Calculations on monoclinic SnZr4Te5 (C2/m, no. 12) with r2SCAN+rVV10 yield a CIELAB lightness L* of 69, an a* coordinate in CIELAB color space of -1, a CIELAB yellow-blue coordinate b* of 5 and a C* of 5.

Calculations on tetragonal Hf4CN (I41md, no. 109) with r²SCAN yield an optical dielectric constant (real part, 633 nm) of 2.6 and an imaginary part of the relative permittivity at 633 nm of 14.

With r²SCAN, we obtain for cubic PbGeO3 (Pm-3m, no. 221) an E_hull of 177 meV per atom, a cohesive energy (E_coh) of 4.51 eV/atom, a crystal density of 9.61 g cm⁻³ and a formation enthalpy with spin-orbit coupling of -1.400 eV/atom. When PbGeO3 (phase not stated) is measured, the density is 6.54 g/cm³ (single crystal).

With HSE, we obtain for Li2CuUSe4 (P2/m) a computed bandgap energy of 0.29 eV.

With r²SCAN, we obtain for tetragonal PdMgCa2 (P4/mmm, no. 123) an imaginary part of the interband dielectric function at 3 eV of 4.8 and an imaginary part of the interband dielectric function at 5 eV of 3.4.

With r²SCAN, we obtain for tetragonal AlAg4 (I4/m, no. 87) an average interband contribution to Im(ε) in the 800–2500 nm range of 21.

Calculations on rhombohedral OsBa3LiO6 (R-3c, no. 167) with r²SCAN yield an Os-site μ_spin magnitude (incl. SOC) of 1.31 Bohr magnetons.

Calculations on rhombohedral RbSbF6 (R-3, no. 148) with HSE yield a computed smallest direct gap of 7.77 eV, a computed E_g^SOC of 7.75 eV and a computed direct band gap with SOC of 7.77 eV.

With r2SCAN+U+rVV10, we obtain for tetragonal WCs2I2Cl4 (I4/mmm, no. 139) an ab-plane effective electron mass of 3.1 m_e.

Calculations on Ga7Sn6 (R-3m) with r²SCAN yield a CIELAB lightness L* of 95, an a* coordinate in CIELAB color space of 0.00, a CIELAB yellow-blue coordinate b* of -1 and a C* of 1.

Calculations on BaIr2Zn (R-3m) with r²SCAN yield a heat of formation of -0.32 eV/atom.

Calculations on tetragonal Zn4Pt2Y (P42/mnm, no. 136) with r²SCAN yield an elastic constant C11 of 144 GPa, an elastic constant C12 of 102 GPa, an elastic constant C13 of 108 GPa, an elastic constant C33 of 193 GPa, an elastic constant C44 of 27.9 GPa and an elastic constant C66 of 45.2 GPa.